DFT results

PBEsol run on FeZr23N12 (Pmm2) finished: calculated bandgap = 0.00 eV
r²SCAN run on orthorhombic Hf2O7Sr3 (Ccce) finished: self-trapped electron level depth = 1.80 eV, electron self-trapping energy = 0.49 eV, electron self-trapping energy at a metal or metalloid site = 0.49 eV
r2SCAN+rVV10, against HSE06's band edges run on orthorhombic KNaSe (Pnma), substitutional As impurity at the Se site finished: energy separation between the deepest defect level and the nearest band edge = 1.31 eV, donor energy level below the bottom of the conduction band = 2.57 eV, acceptor transition level of the dopant relative to the valence-band maximum = 1.80 eV
r²SCAN run on ZrTa2C3 (P-3m1) finished: shear modulus = 216 GPa, Young's modulus of elasticity = 523 GPa
r2SCAN+rVV10 run on tetragonal AsCuSiZr (P4/nmm), (001) slab finished: surface formation energy = 1.76 J m⁻²
r²SCAN run on cubic MoOsZn4 (F-43m) finished: bulk modulus K = 184 GPa
r²SCAN run on L12 LuPd3, (110) slab finished: surface formation energy = 1.74 J m⁻²
r²SCAN run on hexagonal As2NiTb2 (P6_3/mmc) finished: E_f = -1.43 eV atom⁻¹
a search for hops corrected in HSE06 (with a learned potential, which alone relaxed some or all structures) run on ScGe (Cmcm), ion: Ge, by: vacancy, directions: 1 finished: V_Ge hopping barrier E_mig for the easiest percolating pathway at the HSE06 level = 0.60 eV
r2SCAN, without spin-orbit coupling, over all directions run on Ag2ZnSiS4 (Pc) finished: conduction-band effective mass = 0.24 m0
r²SCAN run on tetragonal Ag2BeSe4Si (I-4) finished: electronic dielectric permittivity ε_el (r2SCAN meta-GGA) = 6.87
r²SCAN run on monoclinic N5Zr6 (C2/m), He interstitial finished: difference in total cell magnetic moment (with minus without one interstitial He atom) = 0.00 μ_B
r²SCAN run on rhombohedral Mn3O6W (R-3), (01-12) slab finished: surface formation energy = 0.92 J m⁻²
r2SCAN+rVV10 run on NaCl-type gadolinium nitride finished: calculated density = 9.33 g/cm³, E_compound − E_competing phases = -509 meV per atom, atomization energy per atom = 6.41 eV atom⁻¹, DOS at E_F = 0.03 per eV per atom [measured: density 9.14 g/cm³ (cubic, theoretical)]
r2SCAN+rVV10 run on tetragonal CdEr2Os (P4/mmm) finished: shear modulus = 41 GPa, Young's modulus of elasticity = 106 GPa
HSE06+D3 run on orthorhombic F48Mo7Nb (Immm) finished: calculated bandgap = 1.02 eV